Computed values

Compound & Space group & System & Theory & Result \\
\hline
ordered W$_{0.2}$Mo$_{0.8}$C (010) & No. 38 & 7.2 Å film & DFT (PBEsol) & mean nearest-neighbour (NN) spacing 2.104 Å; slab thickness between the outermost nuclei 5.596 Å; minimum interatomic distance 2.022 Å \\
YTlBr4 & Cmmm & (010) surface, 20.9 Å film & DFT (PBEsol) & mean nearest-neighbour (NN) spacing 2.834 Å; slab thickness between the outermost nuclei 19.47 Å; minimum interatomic distance 2.716 Å \\
TaVC$_{2}$ & - & (11$\bar{2}$0)-oriented film, about 9 Å thick ({110} on the underlying cubic axes), with W for the outermost V & DFT (PBE) & mean nearest-neighbour (NN) spacing 2.108 Å; thickness between the outermost atoms 7.905 Å; nearest-neighbour separation between a substitutional atom and the host film 2.016 Å \\
Cs3BrI2 & P4/mmm & (110) surface, 6.3 Å film & DFT (PBEsol) & mean nearest-neighbour (NN) spacing 3.693 Å; slab thickness between the outermost nuclei 3.231 Å; minimum interatomic distance 3.549 Å \\
NiAl (nickel monoaluminide) & No. 191 & (10$\bar{1}$1) slab, 7.6 Å film & DFT-LDA & mean nearest-neighbour (NN) spacing 2.347 Å; slab thickness between the outermost nuclei 7.505 Å; minimum interatomic distance 2.313 Å \\
AlGa$_{2}$P$_{2}$As (010) & No. 8 & 5.9 Å film & DFT (PBEsol) & mean nearest-neighbour (NN) spacing 2.357 Å; slab thickness between the outermost nuclei 4.473 Å; minimum interatomic distance 2.320 Å \\
Pt3Ge & C2/m & (010) surface, 7.8 Å film & DFT (PBEsol) & mean nearest-neighbour (NN) spacing 2.457 Å; slab thickness between the outermost nuclei 7.179 Å; minimum interatomic distance 2.390 Å \\
NbSiAs (100) & No. 129 & 5.3 Å film & DFT (PBE) & mean nearest-neighbour (NN) spacing 2.590 Å; slab thickness between the outermost nuclei 3.471 Å; minimum interatomic distance 2.470 Å \\